{"formula": "α-lithium boronitride", "xc": "hybrid DFT (HSE06)", "remark": "without LO-TO splitting", "ω_max(Γ) [1/cm]": 1733}
{"formula": "VRuPt2", "sg": "P4/mmm", "xc": "DFT (r2SCAN)", "remark": "doubtful; without LO-TO splitting", "ω_max(Γ) [1/cm]": 224}